Simulation summary

1. aqueous half-reaction [MnO3(OH)] + e⁻ ⇌ [MnO3(OH)]⁻: LC-ωPBE-D3(BJ)/SMD//B3LYP-D4 with no outer waters and a literature proton hydration energy (remark: the same calculation in ωB97M-V/SMD missed its lab check; the method's mean absolute error on like measurements is 0.44 V) standard-state reduction potential referenced to SHE 1.94 V
2. aqueous half-reaction [Co(H2PO4)(H2O)5]²⁺ + e⁻ ⇌ [Co(H2PO4)(H2O)5]⁺, ligand, in any protonation state: phosphate: PBE0-D3(BJ)/SMD//B3LYP-D4 with 12 explicit outer waters (remark: the method's mean absolute error on like measurements is 0.19 V; a structure keeps a stray imaginary mode) standard-state reduction potential referenced to SHE 2.03 V
3. aqueous half-reaction [MoO3F(OH)]²⁻ + H2O + H⁺ + e⁻ ⇌ [MoOF(OH)4]²⁻: r2SCAN-D4/SMD//B3LYP-D4 with no outer waters (remark: the same calculation in ωB97M-V/SMD missed its lab check; the method's mean absolute error on like measurements is 0.26 V) standard-state reduction potential referenced to SHE -0.68 V
4. aqueous half-reaction [Ir(OH)6]²⁻ + H⁺ + e⁻ ⇌ [Ir(OH)5(H2O)]²⁻: ωB97M-V/SMD//B3LYP-D4 with 12 explicit outer waters (remark: the method's mean absolute error on like measurements is 0.19 V) standard-state reduction potential referenced to SHE 0.65 V